First-principles data

crystal  space group  system  theory  remark  result  measured
NbCa6O8  I4/mmm  -  PBEsol  -  electronic DOS in a window of about ±0.4 eV centered on the Fermi energy 0.371 states/eV per atom  -
GaAlNP  P-4m2  C substituting for N, 1 in 8  r2SCAN  -  electronic DOS in a window of about ±0.4 eV centered on the Fermi energy 0.179 states/eV per atom  -
NiCo3  I4/mmm  gallium replacing cobalt (site 2 of 2), substituted fraction x = 1/24  r2SCAN  -  electronic DOS in a window of about ±0.4 eV centered on the Fermi energy 0.811 states/eV per atom; near-EF spin polarization -66.08 %; net spin magnetisation per cell 47.04 μ_B; largest local magnetic moment (spin contribution) 1.988 μ_B  -
Rh3MnZr4  P4/mmm  hafnium replacing zirconium (8-fold site), substituted fraction x = 1/16  BEEF-vdW  -  electronic DOS in a window of about ±0.4 eV centered on the Fermi energy 0.783 states/eV per atom  -
ZnSc4  I4/mmm  cadmium replacing zinc, substituted fraction x = 1/5  HSE06  -  electronic DOS in a window of about ±0.4 eV centered on the Fermi energy 1.036 states/eV per atom  -
HfZrSnN  P-6m2  -  PBEsol  -  electronic DOS in a window of about ±0.4 eV centered on the Fermi energy 0.436 states/eV per atom  -
Sn3TaS8  P2/m  selenium replacing sulfur (site 1 of 4), substituted fraction x = 1/16  HSE06+D3(BJ)  -  electronic DOS in a window of about ±0.4 eV centered on the Fermi energy 0.144 states/eV per atom  -
Ti2OF5  Imm2  Sc substituting for Ti, 1 in 8  PBEsol  -  electronic DOS in a window of about ±0.4 eV centered on the Fermi energy 0.381 states/eV per atom; near-EF spin polarization 57.86 %; net spin magnetisation per cell 2.963 μ_B; largest local magnetic moment (spin contribution) 0.406 μ_B  -
FeSc3C3  Cmcm  neutral scandium vacancy (site 2 of 2), 28-atom supercell  HSE06  -  electronic DOS in a window of about ±0.4 eV centered on the Fermi energy 0.265 states/eV per atom; near-EF spin polarization 21.69 %; net spin magnetisation per cell 6.927 μ_B; largest local magnetic moment (spin contribution) 1.781 μ_B  -
AuTa14S2  R-3  tellurium replacing sulfur, substituted fraction x = 1/4  r²SCAN+SOC  -  electronic DOS in a window of about ±0.4 eV centered on the Fermi energy 0.630 states/eV per atom  -
Pd  Fm-3m  substitutional vanadium atom, substituted fraction x = 1/27  r²SCAN+SOC  -  electronic DOS in a window of about ±0.4 eV centered on the Fermi energy 1.449 states/eV per atom  -
La4Mg3  Cmmm  -  HSE06  -  electronic DOS in a window of about ±0.4 eV centered on the Fermi energy 1.172 states/eV per atom  -
LaPt2B  P3212  -  PBEsol  -  electronic DOS in a window of about ±0.4 eV centered on the Fermi energy 0.339 states/eV per atom  -
Au3InSbBi  P2_1/m  neutral bismuth vacancy, 24-atom supercell  HSE03  -  electronic DOS in a window of about ±0.4 eV centered on the Fermi energy 0.360 states/eV per atom  -
PtCu6  I4/mmm  neutral Cu vacancy (site 3 of 3), 35-atom cell  r2SCAN  -  electronic DOS in a window of about ±0.4 eV centered on the Fermi energy 0.365 states/eV per atom  -
NiCo2VSi5  P3m1  arsenic replacing silicon (site 1 of 5), substituted fraction x = 1/20  r2SCAN  -  electronic DOS in a window of about ±0.4 eV centered on the Fermi energy 0.238 states/eV per atom  -
EuMo6Se8  R-3  neutral Se vacancy (3-fold site), 30-atom cell  PBEsol  -  electronic DOS in a window of about ±0.4 eV centered on the Fermi energy 0.869 states/eV per atom; near-EF spin polarization 45.82 %; net spin magnetisation per cell 13.23 μ_B; largest local magnetic moment (spin contribution) 6.747 μ_B  -
Pd2Y3Si3  P2_1/m  -  PBEsol  -  electronic DOS in a window of about ±0.4 eV centered on the Fermi energy 0.497 states/eV per atom  -
Sc4SeS2  R-3m  neutral scandium vacancy (3-fold site), 28-atom supercell  HSE06  -  electronic DOS in a window of about ±0.4 eV centered on the Fermi energy 0.444 states/eV per atom  -
full-Heusler GaMnCo2  -  -  PBEsol  -  electronic DOS in a window of about ±0.4 eV centered on the Fermi energy 0.704 states/eV per atom; near-EF spin polarization 59.40 %; largest local magnetic moment (spin contribution) 2.636 μ_B  ordered moment = 3 μB (L21, for Mn)
L12 Al3Sc  Pm-3m  -  r2SCAN  -  electronic DOS in a window of about ±0.4 eV centered on the Fermi energy 0.306 states/eV per atom  -
PtTi3Se6  R-3  -  r2SCAN  doubtful: the average over energy may be far from the value at the Fermi level itself, and can even change the other way  electronic DOS in a window of about ±0.4 eV centered on the Fermi energy 0.505 states/eV per atom  -
InRh4TiMg2  P4/mmm  tin replacing indium, substituted fraction x = 1/4  HSE06  -  electronic DOS in a window of about ±0.4 eV centered on the Fermi energy 0.186 states/eV per atom  -
Sc2S  P6_3mc  neutral nitrogen interstitial defect, 24-atom supercell  HSE06  -  electronic DOS in a window of about ±0.4 eV centered on the Fermi energy 0.580 states/eV per atom  -
C11b Cr2Al  I4/mmm  Mo substituting for Cr, 10% Mo  HSE06  -  electronic DOS in a window of about ±0.4 eV centered on the Fermi energy 0.467 states/eV per atom  -
Cu5Ni4  I4/mmm  manganese replacing nickel, substituted fraction x = 1/12  PBEsol  -  electronic DOS in a window of about ±0.4 eV centered on the Fermi energy 0.969 states/eV per atom; near-EF spin polarization -11.13 %; net spin magnetisation per cell 5.364 μ_B; largest local magnetic moment (spin contribution) 3.242 μ_B  -
SnPd4Ca2Si3  P-4m2  -  HSE06  -  electronic DOS in a window of about ±0.4 eV centered on the Fermi energy 0.377 states/eV per atom  -
rock salt TiC  Fm-3m  rhodium replacing titanium, substituted fraction x = 1/16  r2SCAN  -  electronic DOS in a window of about ±0.4 eV centered on the Fermi energy 0.222 states/eV per atom  -
Co12W2NbTa  P3m1  neutral tantalum antisite on the cobalt site (next to 8 Co, 1 Nb and 3 W), 48-atom supercell  r²SCAN+rVV10  -  electronic DOS in a window of about ±0.4 eV centered on the Fermi energy 0.649 states/eV per atom; near-EF spin polarization -14.34 %; net spin magnetisation per cell 17.3 μ_B; largest local magnetic moment (spin contribution) 0.901 μ_B  -
GaCa5Ge2  I4/mcm  tin replacing gallium, substituted fraction x = 1/4  PBEsol  doubtful: the average over energy may be far from the value at the Fermi level itself, and can even change the other way  electronic DOS in a window of about ±0.4 eV centered on the Fermi energy 0.599 states/eV per atom  -
Pd12PtCuVTa  Immm  -  HSE06  -  electronic DOS in a window of about ±0.4 eV centered on the Fermi energy 0.451 states/eV per atom; V2CuPtPd12–Ta2CuPtPd12 mixing energy (I4/mmm endmembers as reference) -0.610 meV per atom  -
Ca3CoRhO6  R-3c  neutral Ca-on-Co antisite, 44-atom cell  SCAN+rVV10  -  electronic DOS in a window of about ±0.4 eV centered on the Fermi energy 0.367 states/eV per atom; near-EF spin polarization -68.90 %; net spin magnetisation per cell 13 μ_B; largest local magnetic moment (spin contribution) 2.877 μ_B  -